Computed values

| formula | space group | case | method | remark | result |
|---|---|---|---|---|---|
| Al/1T-PtSe₂ monolayer (single adatom) | - | - | transition-state theory on HSE06//r2SCAN+rVV10 with r2SCAN+rVV10's prefactor | the same calculation in r2SCAN+rVV10 missed its lab check on barriers; the program warned about an electronic state; may depend on the cell and k-mesh | k_hop per path along the easiest direction (T = 25 °C) 9e+08 s⁻¹; k_hop per path along the easiest direction (T = 100 °C) 5.2e+09 s⁻¹; k_hop per path along the easiest direction (T = 250 °C) 3.9e+10 s⁻¹; k_hop per path along the easiest direction (T = 400 °C) 1.2e+11 s⁻¹ |
| wurtzite AlN | P63mc | Hf on Al's site next to O on N's site, charge +1, spin 1/2, about C1 symmetry, nucleus: Al with 4 N at 1.88 to 1.90 Å, 5.28 Å from the atom with the most spin | HSE06 | - | ²⁷Al nuclear quadrupole coupling constant (NQCC) -1.78 MHz; quadrupolar asymmetry parameter ηQ 0.84; net spin within the atom's Voronoi cell 0.010 electrons; s-orbital spin population in the atom's PAW sphere 0.003 electrons; spin-up minus spin-down p occupation in the atom's PAW sphere 0.003 electrons; d-projected spin magnetization within the atom's PAW sphere 0.001 electrons |
| rutile titanium dioxide | - | Co_Ti center, charge -2, spin 3/2, about D2h symmetry, nucleus: Co with 6 O at 2.05 to 2.08 Å, part of the defect and with the most spin | DD-PBE0 on HSE06 geometries | not checked against measurements | ⁵⁹Co NQCC -103 MHz |
| one Zn adatom on the H-saturated 4H-SiC(0001) surface, a single H on each topmost Si atom | - | - | HSE06+D3(BJ)//r2SCAN+rVV10 | the same calculation in r2SCAN+rVV10 missed its lab check on metal adatoms | E_ads (vs. isolated atom, negative = bound) -0.236 eV |
| reaction Rh(acac)(cod)* → Rh(CH3C(O)CHC(CH2)O)(cod)* + H* on Rh(211) precovered with 7.9 NH per nm² | - | 1.78 nm² cell, acac: acetylacetonate, cod: 1,5-cyclooctadiene | harmonic transition-state theory on optB88-vdW//rev-vdW-DF2 | the same calculation in rev-vdW-DF2 missed its lab check on clean surfaces' barriers; may be too fast, as any rise to the separated fragments isn't counted | lg(k_fwd/s⁻¹) at 200 °C 0.3; lg(k_fwd/s⁻¹) at 300 °C 2.4; lg(k_fwd/s⁻¹) at 400 °C 3.8 |
| the reaction Hf(HCl)(NH2)Cl2* → Hf(NH2)Cl2* + HCl* on Hf/N-terminated HfN(100) | - | - | harmonic transition-state theory on RPBE//rev-vdW-DF2 | freeing the products takes more than this barrier; a reactant or product has no intact minimum; further bonds break past the saddle | lg(k_fwd/s⁻¹) at 200 °C 10.2; lg(k_fwd/s⁻¹) at 300 °C 10.6; lg(k_fwd/s⁻¹) at 400 °C 10.9 |
| alpha-Al2O3 | R-3c | F on O's site next to a vacancy of O, net spin 1 μB at charge +2 and 0 μB at charge +1 | HISS | the pair isn't bound at some charges; such values missed their lab check | PL band width W(0 K) for electron capture by the +2 state 0.77 eV; emission linewidth at 0 K for hole capture by the +1 charge state 0.81 eV |
| iridium | No. 225 | (13 11 -1) face, unreconstructed (110) vicinal | PBEsol | not checked against measurements | work function φ 5.04 eV |
| tetragonal SrTiO3 | I4/mcm | Mo on Ti's site, net spin 1 μB at charge +1 and 2 μB at charge 0 | HSE06 | depends on the cell's size; may include a distortion of the host itself; such energies were too low in their lab check | vertical photoionization energy for electron emission from charge state 0 1.49 eV; vertical luminescence energy for valence-band hole capture, initial defect charge 0 1.86 eV |
| diamond cubic silicon | - | Fᵢ–Sb_Si center, total spin moment of 0 μB in the +2 charge state and 1 μB in the +1 charge state | HSE06 | one charge is never the lowest (negative U); the pair isn't bound at some charges; from an extrapolated curve; such values missed their lab check | relaxation energy in charge state +1, from the equilibrium geometry of charge state +2 0.08 eV; Huang–Rhys factor in charge state +1, starting from the geometry of charge state +2 5.9 |
| gallium zinc oxide (amorphous, 1 Ga per 1 Zn) | - | Ga atom (with a share of the trapped electrons; neighbours O at 1.83, 1.90 and 1.91 Å; nearest metal Ga at 2.43 Å; 1.72 Å from the defect) at an O vacancy (charge 0; the missing O was bonded to 2 Ga and 1 Zn; nearest metals Ga at 1.2 Å, Ga at 1.7 Å, Zn at 2.7 Å, Ga at 3.1 Å and Zn at 3.3 Å) | r2SCAN | a learned potential made the glass | sphere-projected s population difference for the same atom (defective minus defect-free) 0.07 |
| CoSi2 | Fm-3m | dissolved Sb, rich limits set by the pure elements or spontaneous vacancies, ignoring other compounds | RPBE on r2SCAN geometries | the same calculation in r2SCAN missed its lab check; this route is in doubt | activation energy for Si-vacancy-mediated diffusion at equilibrium under Co-rich conditions, referenced to the most stable site 2.62 eV; activation energy for Si-vacancy-mediated diffusion at equilibrium under Si-rich conditions, referenced to the most stable site 3.24 eV |
| baddeleyite-type hafnium oxide | - | Sc_Hf center, charge +1, spin 1, about C1 symmetry, nucleus: O with 2 Hf at 2.04 to 2.07 Å and 1 Sc at 2.16 Å, 2.56 Å from the atom with the most spin | PBEsol on HSE06 geometries | a lower, rearranged state exists | isotropic ¹⁷O hyperfine constant A_iso -6.06 MHz; anisotropic ¹⁷O hyperfine coupling constant b (A∥ = a + 2b) -12.0 MHz; eQV_zz/h at the ¹⁷O nucleus -2.70 MHz; net spin within the atom's Voronoi cell 0.160 electrons |
| tetragonal P42/nmc phase of ZrO₂ with Y (3.12% of cation sites) and Gd (3.12% of cation sites), charge-balanced by vacancies on 1.56% of the O sublattice | - | fully relaxed Zr₃₀YGdO₆₃ supercell, one special quasi-random structure | r2SCAN | the same calculation in r2SCAN+rVV10 missed its lab check | energy relative to the polar o-phase (Pca2_1) 4.4 meV per formula unit |
| amorphous In-Ga-Zn oxide (In:Ga:Zn = 1:3:2) | - | In atom (bonded to 6 O at 2.12 to 2.24 Å), defect-free, quenched sample 6 | LAK on r2SCAN geometries | such values missed their lab check, which had only other elements; a learned potential made the glass | C_Q (e²qQ/h) of ¹¹⁵In 135 MHz |
| amorphous In-Ga-Zn-O (In:Ga:Zn = 1:3:6) | - | O atom (bonded to 2 Ga and 1 Zn; 3.26 Å from the defect) at an O vacancy (charge 0; the missing O was bonded to 1 In, 1 Ga and 2 Zn; nearest metals In at 1.6 Å, Ga at 1.9 Å, Zn at 2.1 Å, Zn at 2.1 Å and Zn at 3.5 Å) | r2SCAN | such values missed their lab check; a learned potential made the glass | ¹⁷O NMR quadrupolar coupling parameter C_Q 4.14 MHz; ηQ 0.78 |
| alpha-quartz silica | No. 154 | Zr_Si–B_Si center, charge 0, spin 1/2, about C1 symmetry, nucleus: Zr with 5 O at 1.91 to 2.84 Å, part of the defect, 2.06 Å from the atom with the most spin | r2SCAN on HSE06 geometries | - | CQ(⁹¹Zr) 34.1 MHz; net spin within the atom's Voronoi cell 0.001 electrons |
| Cl loss from cyclo[CH(SiCl₂)CHCHCHCH]* to the surface, giving cyclo[CH(SiCl)CHCHCHCH]* + Cl*, on Si/Ti-terminated Ti₅Si₃(0001) | - | - | optB88-vdW//rev-vdW-DF2 | not checked against measurements; the program warned about an electronic state | energy of reaction with all species adsorbed separately -1.06 eV |
| Si₀.₅Ge₀.₅(100) surface with OH bound to the Si atom and H to the Ge atom of each dimer, on alternating sides of the row | - | Zn atom (in C2H5Zn; bonded to C, and to O and Ge of the surface) of reacted ZnEt2 (split into C2H5Zn (on Ge and O) and C2H5 (on Si)), surface coverage 0.82 nm⁻² | r2SCAN+rVV10 | one random arrangement of the alloy; other products may be lower | d(Zn–C) 1.95 Å; bond length between adsorbate Zn and surface O 2.22 Å; bond length between adsorbate Zn and surface Ge 2.34 Å; vertical offset Δz from the highest non-H atom of the pre-adsorption surface 0.7 Å |
| Zn on W's site in amorphous W2C | - | mean over sites | r2SCAN | not checked against measurements; a learned potential made the glass | energy of substitution with Zn and W chemical potentials taken from the bulk elements 0.58 eV |
| titanium diboride | No. 191 | cleavage along the (10-10) plane, isostructural with AlB₂, split between atomic planes initially 0.87 Å apart, exposing B on one face and Ti on the opposite face | r2SCAN | not checked against measurements; r2SCAN probably overstates the clean faces' magnetism | Griffith work of fracture after relaxation in a 1×1 in-plane cell (both fracture surfaces together) 9.30 J/m^2; rigid decohesion energy (sum over both surfaces, no relaxation) 10.38 J/m^2; ideal cleavage strength (rigid separation) 67.4 GPa; opening displacement at peak traction 0.53 Å; rigid decohesion energy per bond crossing the cleavage plane 0.90 eV |
| vapor-phase conversion of WOF₄ and GeH₄ into WH(O)F₃ and GeH₃F by exchange of ligands | - | - | CCSD(T)//ωB97X-D3(BJ) | not checked against measurements | enthalpy of reaction at 298 K 80.7 kJ/mol |
| silicon substituting for aluminum near the interface of amorphous Al₂O₃ on amorphous SiO₂ | - | within a-Al₂O₃, 1.0 Å beyond interface 2, first shell of 4 O | HSE06 | one site in one model | M_tot (spin) for charge state -1 0.00 Bohr magnetons; Si–O bond length, the shortest bond of the Si atom, in charge state -1 1.725 Å; IAO partial charge on Si (charge state -1) 1.22 e |
| 3-atom platinum cluster on oxygen-covered W(110) (1/2 monolayer, three-fold hollows, 2×1) | - | without surface reaction | RPBE | the same calculation in r2SCAN+rVV10 missed its lab check; rests on an intact structure that is metastable against reacting with the surface | total energy difference, heaped or upright configuration minus flat-lying configuration 1.65 eV |